DFT results

We ran PBEsol on HSE06 geometries on a gallium-vacancy complex (V_Ge–Ga_Ge) in Ge (at the measured lattice, charge 0, spin 1/2, about Cs symmetry, nucleus: Ge with 3 Ge at 2.47 to 2.48 Å, with the most spin) (remark: sensitive to the k-mesh; rough, as it's sensitive to the k-mesh; the isotropic part lacks core polarization) and found that its ⁷³Ge isotropic HF parameter a is -122 MHz and its ⁷³Ge anisotropic hf coupling A_aniso (A∥ = A_iso + 2A_aniso) is -8.53 MHz.